Computed values

When a surface W atom (bonded to 10 W, and to 2 C and Pt of the adsorbate; 0.1 Å above the adsorbate-free surface's top heavy atom) beside intact adsorbed Pt(MeCp)Me3 on bare (110)-oriented tungsten surface (coverage 0.88 per nm²) is calculated with PBEsol ΔSCF on r²SCAN+rVV10 geometries (remark: its lab check passed, but had no case like this; partly dissociated, with a bond stretched by over 18%; at best metastable, as a reacted form is lower), the binding energy of the W 4f7/2 photoemission line (zero at the Fermi level, calibrated using one measured line) is 31.62 eV and the tungsten 4f7/2 core-electron binding energy shift (ΔCEBE) from the same level in the substrate is 0.23 eV.